Simulation summary

Within rev-vdW-DF2//r2SCAN+rVV10, the etch step (*O)2Si(OH)2 + H2O(g) → (*O)Si(OH)3 + *OH (H2O breaking the Si-O back bond; once the site has reacted with 1 H2O) on hydroxylated α-cristobalite SiO2(101) (4.9 OH/nm², single silanols) (cell area 1.63 nm²) (remark: not checked against measurements) is found to have a reactant adsorption energy (negative if bound) of -0.71 eV, an E(product) − E(separated reactants) of -0.16 eV and a product energy relative to the separated reactants at the best site found of -0.31 eV.
The reaction BH3(g) → BH2* + H* (dissociative adsorption) at the two atoms of the upper terrace's last dimer (bare Si and bare Si) on bare Si(001)-(2×1) surface with rebonded SB steps (4.73 nm² supercell) was studied in RPBE//r2SCAN+rVV10 (remark: not checked against measurements; the steps were kept buckled, though a level form with spins is lower in some methods), where its adsorption energy before reaction (negative if bound) equals -1.65 eV and its energy of the product relative to the separated reactants equals -1.58 eV.